With GGA-PBE, we obtain for Fe₃N₄ (Fd-3m) a magnetic moment per atom of 0.4 μB/atom. Calculations on TiMoSe₂ (P-3m1) with rSCAN yield a mean density of states in a window of roughly ±0.2 eV centred on EF of 0.740 states/eV per atom and a Fermi velocity averaged over the Fermi surface of 3.670 10⁵ m/s.